{"formula": "Si(100)-(2×1), with one H on each dimer atom", "case": "band of the C-C stretch of CH3 bonded to C (mixed with the N-C stretch of CH3 bonded to N; N-C stretch of CH2 bonded to C and N; the 2nd highest in wavenumber of 3 such; one mode per cell) at the reacting site after the step Si-H* + Hf(NEtMe)4 → Si-Hf(NEtMe)3* + HNEtMe, 1.2 nm² cell", "xc": "DFT (PBEsol)", "remark": "not checked against measurements; the product may have lower forms; rough, from few k-points", "IR band intensity per simulation cell (sum over both field directions parallel to the surface) [km/mol]": 62}
{"formula": "(101)-oriented alpha-cristobalite SiO2 with 4.9 Q3 Si-OH surface sites per nm²", "case": "band of the symmetric Al-O stretch of OH bonded to Al (mixed with the Al-O stretch of O bonded to Al and Si; bend of OH bonded to Al; one mode per cell) at the reacting site before the step Al-O-H* + Hf(NMe2)4 → Al-O-Hf(NMe2)3* + HNMe2 (earlier: AlMe3 monomer binds at O-H and loses Me as CH4, then H2O replaces the grafted group's Me with OH, releasing CH4 (twice)), 1.6 nm² cell", "xc": "rev-vdW-DF2", "remark": "not checked against measurements; less sure, as it couples to atoms that were held", "infrared band strength per cell for out-of-plane polarisation [km/mol]": 33}
{"formula": "(0001) surface of β-Si3N4 bearing 6.0 NH2 and 6.0 NH per square nanometer", "case": "band of the N-H stretch of hydrogen-bonded NH2 bonded to Hf and Si (the lower in wavenumber of 2 such; one mode per cell) at the reacting site after the step N-HfCl(NH2)2* + NH3 → N-Hf(NH2)3* + HCl (earlier: HfCl4 binds at N-H and loses Cl as HCl, then NH3 replaces the grafted group's Cl with NH2, releasing HCl (twice)), 1.5 nm² cell", "xc": "r2SCAN+rVV10", "remark": "not checked against measurements; the product may have lower forms", "infrared band strength per cell for out-of-plane polarisation [km/mol]": 13}
{"formula": "bare (0001)-oriented Ru", "case": "band of the skeletal bend at Ru bonded to C and 9 Ru (mixed with the skeletal bend at CH2 bonded to C and three Ru; antisymmetric Ru-C stretch of CH2 bonded to C and three Ru; one mode per cell) at the reacting site before the step ZnEt* → Zn* + Et* (earlier: ZnEt2 dissociates at its bond to Et), 1.0 nm² cell", "xc": "r2SCAN+rVV10", "remark": "not checked against measurements", "infrared band strength per cell for out-of-plane polarisation [km/mol]": 0.0}
{"formula": "hydroxylated α-Al2O3(0001) (15.3 bridging OH/nm²)", "case": "band of the antisymmetric Si-C stretch of CH3 bonded to Si (mixed with the Al-O stretch of OH bonded to two Al; rock of CH3 bonded to Si; 2 modes per cell) at the reacting site before the step O-SiMe3* + ZnEt2 → O-ZnEt* + SiMe3Et (earlier: SiMe3(NMe2) binds at O-H and loses NMe2 as HNMe2), 1.4 nm² cell", "xc": "DFT (PBEsol)", "remark": "not checked against measurements", "infrared band strength per cell for out-of-plane polarisation [km/mol]": 26}
{"formula": "amorphous HfO2 with 6.7 OH per nm²", "case": "band of the bend of OH bonded to two Hf (the 4th highest in wavenumber of 4 such; one mode per cell) at the reacting site after the step O-H* + MoO2Cl2 → O-MoO2Cl* + HCl, 1.2 nm² cell", "xc": "DFT (PBEsol)", "remark": "not checked against measurements; one small patch, and a learned potential made the glass; the product may have lower forms; rough, from few k-points", "IR band intensity per simulation cell (sum over both field directions parallel to the surface) [km/mol]": 77}